Computed values

TiN, C-on-N substitution, site fraction 1/16 by r²SCAN (remark: doubtful: it includes the strain energy of another functional's geometry) => energy of substitution 1.54 eV